With r²SCAN, we obtain for CaZnAl3 (I-4m2, No. 119) a mean Bader charge on calcium atoms of 1.36 e and a mean Bader charge on zinc atoms of -0.81 e.
Calculations on Y3SbSe6 (Cmc21) with r2SCAN+rVV10 yield a ΔEf of -1.65 eV/atom.
Calculations on Ca2La6CoRu (Fm-3m, No. 225) with r²SCAN yield a density of electronic states at εF of 1.05 per eV per atom.
With r²SCAN, we obtain for ScPtGaAl (Cmc2_1, No. 36) an intensity reflection coefficient at 450 nm of 48 %, an intensity reflection coefficient at 550 nm of 53 %, an intensity reflection coefficient at 633 nm of 57 % and an intensity reflection coefficient at 650 nm of 57 %.
With r²SCAN, we obtain for Cu6Au8Ga (R-3, No. 148) a ΔEf of 0.01 eV/atom.
With r²SCAN, we obtain for HfFeRuSn (F-43m) a modulus of rigidity of 109 GPa, a Young's modulus of 271 GPa, a Poisson's ratio (μ) of 0.24, a mass density of 12 g/cc, a K of 176 GPa and an elastic anisotropy index Aᵁ of 0.01.
Calculations on CaNiGe (P2_1/c, No. 14) with r²SCAN yield a worst-axis resistivity scaling figure of merit ρ0 × λ of 52.4 ×10⁻¹⁶ Ω m².
With r²SCAN, we obtain for KBeAs (Pnma) an effective electron mass in the b direction of 0.53 m₀, a conduction-band effective mass along a of 1.2 m₀ and an electron effective mass along the c axis of 3.1 m₀.
With r²SCAN, we obtain for W2NiB2 (Immm, No. 71) an elastic stiffness constant C44 of 212 GPa, an elastic stiffness constant C55 of 274 GPa and an elastic stiffness constant C66 of 214 GPa.
With r²SCAN, we obtain for Li2Mg2IrAuIn2 (P-4m2) a V/N of 17.1 Å³/atom.
With r2SCAN+rVV10, we obtain for C21H14N2OS (P-1, No. 2) an electron effective mass at 3° from the a axis of 4.5 m₀ and an electron mass 9° off the ab-plane normal of 8.4 m₀.
With r2SCAN shifted to the HSE06 gap, we obtain for AcRh(AsO4)2 (C2/m, No. 12) a n(0) of 1.91, an ε_inf of 3.66, a refractive index at 589 nm of 1.95, a long-wavelength birefringence of 0.065, a birefringence at 589 nm of 0.065 and a V-number of 37.
With r²SCAN, we obtain for Mn3Rh (I4/mmm) an intensity reflection coefficient at 450 nm of 56 %, an intensity reflection coefficient at 550 nm of 59 %, an intensity reflection coefficient at 633 nm of 59 % and an intensity reflection coefficient at 650 nm of 59 %.
With r2SCAN+U, we obtain for AgFeF5 (C2/c) an effective electron mass in the b direction of 2.2 m₀, an electron effective mass at 6° from the a axis of 4.2 m₀ and an electron mass 6° off the ab-plane normal of 43 m₀.
With r2SCAN+rVV10, we obtain for C7H5MnNO5 (P21/c) a per-atom electron population of the occupied C(2p) states of 2.3, a normalized first moment of the occupied C 2p projected density of states about the VBM of -6.27 eV, a per-atom electron population of the occupied O(2p) states of 4.8 and a normalized first moment of the occupied O 2p projected density of states about the VBM of -5.01 eV.
With r2SCAN+rVV10, we obtain for Tl2Sn3Cl8 (C2/m) a per-atom electron population of the occupied Cl(3p) states of 5.4 and a normalized first moment of the occupied Cl 3p projected density of states about the VBM of -2.72 eV.